- amorphous indium gallium zinc oxide with an atomic ratio of In:Ga:Zn = 2:2:1, In atom (bonded to 6 O at 2.12 to 2.34 Å), defect-free, melt-quenched sample 6: r2SCAN with semicore states (remark: such values missed their lab check, which had only other elements; a learned potential made the glass) quadrupole coupling C_Q of ¹¹⁵In -161 MHz
- aqueous cleavage of the Si-Si bond of Si(OH)-Si under the dimer of a nine-atom cage cut from Si(100) and capped with H (a cluster model of silicon) by HF, plus 3 explicit H2O, etchant conc. 1 M, proceeding associatively: r2SCAN-D4/SMD//B3LYP-D4 (remark: this method missed its lab check) Gibbs energy barrier at 25 °C (largest rise from the reactants or any minimum reached first) 74.2 kJ/mol, log10 of the Eyring rate per bond in s⁻¹ (25 °C, 1 mol/L of etchant) -0.2
- reaction Nb(CH3O)5(g) + 2 SiCl4(g) → NbSi2(s) + 5 CO(g) + 7/2 H2(g) + 8 HCl(g): ωB97M(2) with measured sublimation enthalpies and rev-vdW-DF2's formation energy of the solid (remark: the same calculation in ωB97M-V missed its lab check) reaction enthalpy at 298 K 12.04 eV
- CH$_{2}$CCH$_{2}$ on Cu(111): detailed balance with unit sticking on rev-vdW-DF2 (remark: this method missed its lab check on binding energies) log10 of the desorption rate constant in s⁻¹ (200 °C) 10.7, log10 of the desorption rate constant in s⁻¹ (300 °C) 11.8, log10 of the desorption rate constant in s⁻¹ (400 °C) 12.5
- gas-phase ion-pair formation e⁻ + TeMe(NCO) → Te(NCO)⁻ + CH3⁺ + e⁻: PBE0-D3(BJ)//ωB97X-D3(BJ) (remark: not checked against measurements) thermochemical threshold energy at 0 K 9.82 eV
- GaAs (F-43m) at a substitutional Se doping level of 8.1×10²⁰ cm⁻³ (As-site dopant fraction x = 3.7%), neutral dopants on a regular lattice, r2SCAN cell of the dopant-free crystal, SOC off: HSE06 on r2SCAN geometries (remark: this method missed its lab check; the Fermi level is uncertain; the sampled k-points may miss some valleys) Fermi level above the valence band edge 2.069 eV, rise of the absorption edge 0.797 eV
- P21/c-phase HfO$_{2}$ with an uncompensated oxygen-vacancy concentration of 3.12% of oxygen sites, epitaxially matched to polar-phase (111) at +2% in-plane biaxial strain, oriented to minimize its own energy, Hf$_{32}$O$_{62}$ cell: r²SCAN (remark: not checked against measurements) mean static permittivity (at fixed strain) 19.0, static permittivity normal to the film (at fixed strain, with its long axis at about 55° to the film's normal, its twofold axis at about 55° to the film's normal and the normal within its obtuse angle) 19.7, mean optical permittivity 5.13, lowest principal static permittivity (at fixed strain) 15.7, middle principal static permittivity (at fixed strain) 20.4, highest principal static permittivity (at fixed strain) 20.8
- appearance of H⁺ from gaseous SiH$_{2}$Br$_{2}$ under electron impact (co-products: SiHBr$_{2}$ + 2 e⁻): r2SCAN-D4//ωB97X-D3(BJ) (remark: not checked against measurements) thermochemical threshold energy at 0 K 17.19 eV
- Ga dangling bond with two As and one O back-bond near the Al$_{2}$O$_{3}$/cation-terminated In$_{0.5}$Ga$_{0.5}$As(001) interface, 0.5 Å into the In0.5Ga0.5As from interface 1, the upper cation-terminated (001) face of In0.5Ga0.5As against Al2O3, total charge -1, reaction: Ga-H + H in a bond of the channel → bare Ga + H2: HSE (remark: one path at one site in one model; the bonds that change differ from those named; not checked against measurements) energy of the initial state relative to the neutral dangling bond alone, H2 in the gas and an electron at the conduction edge of In0.5Ga0.5As 0.31 eV, energy of the transition state relative to the neutral dangling bond alone, H2 in the gas and an electron at the conduction edge of In0.5Ga0.5As 0.81 eV, energy of the final state relative to the neutral dangling bond alone, H2 in the gas and an electron at the conduction edge of In0.5Ga0.5As 0.49 eV
- free-standing (11-20) film of 3 cation layers cut from hexagonal (P-3m1) La2O3, indexing cell: 3.9 × 3.9 × 6.1 Å, adsorbates: none: r2SCAN+rVV10 (remark: not checked against measurements) mean cation Bader charge in cation layer 1 (counted from the surface, mean of both faces) 2.04 e, mean cation Bader charge in cation layer 2 (counted from the surface, mean of both faces) 2.08 e
- (0001) surface of β-Si$_{3}$N$_{4}$ covered by 6.0 NH$_{2}$ and 6.0 NH per nm², reaction N-MoF5* + NH3 + NH3 → N-MoF4(NH2)* + NH3·HF (co-reactant's ligand exchange; following N-H* + MoF6 → N-MoF5* + HF; the grafted Mo is bonded to one N of the surface; one surface proton has also moved), periodic surface cell, 1.50 nm²: ωB97M-V//r2SCAN+rVV10 (remark: r2SCAN+rVV10 missed its lab check on barriers; the relay never takes the proton) activation barrier (from the adsorbed state) 0.73 eV, transition-state energy (relative to the separated reactants) -0.28 eV, reverse barrier (from an intermediate) 0.54 eV
- the gas-phase dissociation WO⁻ → W⁻ + O: ωB97M-V//ωB97X-D3(BJ) (remark: not checked against measurements; includes a large, rough spin-orbit shift) dissociation energy at 0 K 7.24 eV
- vacancy-compensated Ca-doped Pca2₁ ZrO$_{2}$, Ca on 3.12% of cation sites and vacancies on 1.56% of O sites, uniform cation-plane-crossing switching path through Pbcm (oxygen crosses), (001) film, ε$_{biax}$ = +1%, one quasirandom Zr$_{31}$CaO$_{63}$ cell: r2SCAN+rVV10 (remark: this method missed its lab check; real films switch at far lower fields) intrinsic coercive field from the path's steepest slope (forward) 14.6 MV/cm, intrinsic coercive field from the path's steepest slope (backward) 14.5 MV/cm
- wurtzite GaN with Lu on 16.7% of the cation sites, (0001) film at 0% biaxial strain, one quasi-random Ga40Lu8N48 cell, lowest unconstrained path found for polarization reversal in 48 formula units: r2SCAN+rVV10 volume per cation site (at the transition state) 24.45 Å³, c/a ratio (at the transition state) 1.622, computed band gap (at the transition state) 2.2 eV
- electron-induced dipolar dissociation of gaseous ZrH$_{2}$F into F⁻ and ZrH$_{2}$⁺: PBE0-D3(BJ)//ωB97X-D3(BJ) (remark: not checked against measurements) thermochemical threshold energy at 0 K 10.55 eV
- single interstitial Ir atom in a-HfO$_{2}$, charge: 0, configurational average over supercells: r²SCAN (remark: a learned potential made the glass) Bader charge of Ir (at the transition state of migration) 0.08 e, net spin moment (at the transition state of migration) 1 μB, distance from Ir to its nearest atom (at the transition state of migration) 2.00 Å, strain energy of the glass (at the transition state of migration) 2.66 eV